First-principles data

| formula | symmetry | case | functional | remark | surface energy γ [J/m2] |
|---|---|---|---|---|---|
| Cd2Zn3SSe4 | C2 | (100) surface, 18.2 Å film | HISS | doubtful: it includes the strain energy of another functional's geometry | 0.8 |